Simulation summary

amorphous InGaZnO4 (cooled at 3 K/ps), Ga atom (bonded to 5 O; 3.91 Å from the defect) at interstitial H (charge -1; as H on metal; nearest metals Zn at 1.7 Å, Zn at 1.9 Å, In at 2.2 Å, Ga at 2.7 Å and Ga at 3.1 Å) / DFT (r2SCAN) (remark: not checked against measurements; a learned potential made the glass; usually not the lowest form at this charge; includes a lasting rearrangement of the glass; without the cell's charged background, about 0.2 eV higher per unit of positive charge; with the core hole its sign may differ) / initial-state Ga 1s core-level binding energy shift relative to the Ga average in the defect-free film: 0.13 eV / Ga 1s binding energy shift in the initial-state approximation, relative to the same atom without the defect: 0.15 eV
reaction Co(iPr-amd)* → Co(CH3CH(CH3)NC(CH3)NC(CH3)CH3)* + H* on Co/Si-terminated CoSi(100), iPr-amd: N,N'-diisopropylacetamidinate / RPBE//rev-vdW-DF2 (remark: the barrier may be too low, as DFT didn't follow the whole path) / transition-state energy relative to the adsorbed reactant: 1.30 eV
monoclinic HfO2 (P21/c), interstitial F next to interstitial H, charge +1, spin 1/2, about C1 symmetry, nucleus: Hf with 7 O at 2.04 to 2.24 Å, 4.25 Å from the atom with the most spin / PBEsol on HSE06 geometries / integrated spin magnetization in the atom's Voronoi volume: 0.007 electrons
CH₃CH₂CH₂* → CH₃CHCH₂* + H* on N/Ti-terminated TiN(100) / harmonic transition-state theory on rev-vdW-DF2 (remark: this method missed its lab check on barriers) / log10 of the forward rate constant in s⁻¹ at 200 °C: 3.0 / log10 of the forward rate constant in s⁻¹ at 300 °C: 4.8 / log10 of the forward rate constant in s⁻¹ at 400 °C: 6.0 / base-10 logarithm of the per-site reverse rate constant in s⁻¹ at 300 °C and unit coverages: 9.3
a bilayer of α-In2Se3 (fourfold side down) on α-In2Se3 (fourfold side up) in AcBbA BcCaB stacking, sites lettered from the bottom, anions in capitals / rev-vdW-DF2 (remark: not checked against measurements; a layer's own planes slip at some shifts, so it may keep its form only by symmetry) / out-of-plane potential difference (top minus bottom, in vacuum): -10.5 mV / interlayer shear mode of rigid layers: 11.9 cm^-1 / wavenumber of the rigid-layer breathing mode: 20.8 cm^-1 / ⟨φ⟩_top − ⟨φ⟩_bottom (layer averages of the electrostatic potential at the atoms): -11.0 mV
TiSi₂ (Fddd, orthorhombic), free-standing (001) nanofilm (thickness 1.07 nm), a shortest and c longest, 5 atomic planes, 5.1 ordered F adatoms per nm² on the top side, I ∥ [1-10] at 300 K / DFT (r2SCAN) (remark: not checked against measurements; for the clean film: magnetic here, unlike the bulk, perhaps spuriously; for the clean film: functionals differ widely on its moments) / ballistic conductance normalized to the clean-film value in the same crystallographic direction: 0.919
gas-phase dissociative ionization e⁻ + GeCpMe3 → GeMe3⁺ + Cp + 2 e⁻ / ωB97M-V//ωB97X-D3(BJ) (remark: not checked against measurements) / thermochemical threshold E_th(0 K): 8.99 eV
SnH₂⁻ + CO⁺ ion-pair channel of gas-phase SnH₂(CO) under electron impact / ωB97M-V//ωB97X-D3(BJ) (remark: not checked against measurements) / thermochemical threshold E_th(0 K): 13.46 eV
isolated neutral He–Cr atom pair, lowest state found, φ defined by V(r) = (Z_1Z_2e²/4πε_0r)φ(r) / scalar-relativistic r2SCAN (remark: not checked against measurements) / screening function at r = 0.25 Å: 0.268 / screening function at r = 0.3 Å: 0.214 / screening function at r = 0.35 Å: 0.171 / screening function at r = 0.4 Å: 0.138 / screening function at r = 0.45 Å: 0.112 / screening function at r = 0.5 Å: 0.0926
SiO₂/4H-SiC(11-20) interface, O atom (bonded to 2 Si at 1.62 to 1.64 Å with an angle of 132°; 4.3 Å from the defect's centre; 5.4 Å into the amorphous SiO2 from the interface) at an O vacancy (charge +2; 4.0 Å into the amorphous SiO2 from the interface) in a stack / r2SCAN ΔSCF on HSE06 geometries (remark: atoms' shifts narrowly missed their lab check; one small model of the interface; not converged with the cell's size) / O 1s binding energy shift relative to the average inside the defect-free amorphous SiO₂: 1.01 eV
t-ZrO₂, palladium at the zirconium position / r2SCAN with HSE06 band edges (remark: a further charge may be stable) / most positive thermodynamically stable charge state: 6 e / lowest thermodynamically stable charge state: -4 e
amorphous SiO₂ capacitor with Ru(0001) electrodes and 1.1 excess O atoms per nm², mean line of the regular Si atoms 3 to 5.5 Å from the metal in the amorphous SiO2 in a stack / PBEsol ΔSCF on r2SCAN geometries (remark: one small model of the interface; the oxide's binding energies are probably too high) / binding energy of the silicon 2p core level from the Fermi energy, calibrated using one experimental line: 103.35 eV
an isolated pair of neutral Li and S atoms, lowest electronic state found / scalar-relativistic r2SCAN / E(next) − E(lowest) for the electron configurations found at R = 1.5 Å: 0.62 eV / E(next) − E(lowest) for the electron configurations found at R = 1.6 Å: 0.22 eV
phosphosilicate glass (PSG) with P:Si = 1:8 (Si₃₂P₄O₇₄ model), reaction Si-O + NH3 → Si-NH2 + H-O of one molecule with one Si-O bond, for one representative 1.62 Å Si–O bond, attacked Si coordinated by 4 O, leaving O by 2 Si, Si–O–Si angle 131° / rev-vdW-DF2 on r2SCAN+rVV10 geometries (remark: the same calculation in r2SCAN+rVV10 missed its lab check on reaction energies; the glass is a bond-switching model) / energy of reaction from the separated gas molecule and glass, negative when energetically favored: 0.98 eV
rock-salt phase of Al₀.₇₅Sc₀.₂₅N containing 6.25 at.% Be (cation basis) with a compensating N-site vacancy fraction of 2.08%, stress-free, Al₃₃Sc₁₂Be₃N₄₇ SQS supercell, one configuration / DFT (PBEsol) (remark: not checked against measurements) / a-axis lattice parameter: 4.170 Å
α-BeO, magnesium at the beryllium position, defect charge q = 0, n_def = 1 × 10^20 cm^-3, T = 300 K, RTA solution / r2SCAN + T-matrix and Boltzmann transport (remark: this method missed its lab check) / frequency below which phonons contribute 50% of κ_L: 10 THz / MFP below which phonons contribute 50% of the lattice thermal conductivity: 54 nm
Si–Si bond scission in SiH(SiH₃)₂-SiH₃ (Si cluster model) by aqueous F⁻ in the presence of NH₄⁺, 3 extra explicit H2O, [preassociated etchant] = 1 M, associative mechanism / PBE0-D3(BJ)/SMD//B3LYP-D4 (remark: this method missed its lab check) / free energy of the pre-reaction complex with respect to the isolated reactants at 25 °C: 29.2 kJ mol⁻¹ / relative Gibbs energy of TS1 (Si-F formation, 25 °C, separated reactants taken as zero): 73.5 kJ mol⁻¹ / relative free energy ΔG of the adduct IM1 at 25 °C (separated reactants taken as zero): 63.7 kJ mol⁻¹ / Gibbs energy of the second transition state relative to the separated reactants (Si-O forms and Si-Si breaks, 25 °C): 132.3 kJ/mol / ΔG of the second intermediate vs. separated reactants (bond broken, new group bound to the center, 25 °C): 131.1 kJ mol⁻¹ / Gibbs free energy of TS3 (H transfer) relative to the separated reactants at 25 °C: 126.8 kJ mol⁻¹
Ge(100)-2×1:H, with a single H on every dimer atom, reaction Ge-H* + PH3 → Ge-PH2* + H2, supercell area of 1.28 nm² / rev-vdW-DF2//r2SCAN+rVV10 (remark: not checked against measurements) / reaction energy before product desorption, relative to the separated reactants: -0.39 eV / reaction energy from the separated reactants to the separated products: -0.37 eV / desorption energy of the gaseous by-product: 0.02 eV
gas-phase dissociation W(NtBu)2(NMe2)2⁺ → W(NtBu)2(NMe2)⁺ + NMe2 / ωB97M-V//ωB97X-D3(BJ) (remark: not checked against measurements) / reaction energy for dissociation at 0 K: 3.13 eV
SiO₂/Si(001), Si dangling bond (backed by three Si, a model of the Pb1 centre) near the interface, 0.6 Å into the Si from interface 2, total charge 0, reaction: Si-H + HCl → Si-Cl + H2 / HISS + transition-state theory with a kT/h prefactor (remark: one path at one site in one model; not checked against measurements) / lg(k_f/s⁻¹), ZPE-corrected, at 125 °C: -1.9 / lg(k_f/s⁻¹), ZPE-corrected, at 400 °C: 4.4 / log10 k_r (s⁻¹, ZPE-corrected, T = 125 °C): -10.3 / log10 k_r (s⁻¹, ZPE-corrected, T = 400 °C): -0.6
S-decorated O vacancy near the interface of amorphous SiO₂ on amorphous InGaZnO₄ (interface model 2), a-SiO₂ side of interface 1, d = 1.7 Å / DFT (r2SCAN) (remark: one site in one model; the same calculation in HSE06 missed its lab check) / E(+2/0) − E_V, with E_V of amorphous InGaZnO₄: 0.58 eV
wurtzite AlN with Mg on 8.33% of the cation sites and Si on 8.33% of the cation sites, (0001) film at -1% biaxial strain, one quasi-random Al40Mg4Si4N48 cell / r2SCAN+rVV10 / mean Born effective charge of N, ⊥ c: -2.52 e / mean Born effective charge of nitrogen parallel to the c axis: -2.66 e
gas-phase dissociative ionization e⁻ + SnMe2F → SnMeF + CH3⁺ + 2 e⁻ / PBE0-D3(BJ)//ωB97X-D3(BJ) (remark: not checked against measurements) / thermochemical threshold E_th(0 K): 11.34 eV
Ti on Mo's site beside O on S's site in free-standing monolayer 2H-MoS2 / hybrid DFT (HSE06) / lowest-energy charge state for a mid-gap Fermi level: -1 e / maximum stable defect charge q_max: 0.00 e / minimum stable charge state: -2 e